Calculated properties

Cd2MgZn5Te8 (Cm, No. 8) was studied in DFT-LDA (remark: doubtful: it includes the strain energy of another functional's geometry), where its excess enthalpy over a mechanical mixture of Pmm2 CdZn3Te4 and Pmm2 CdMg3Te4 equals 5.148 meV per atom.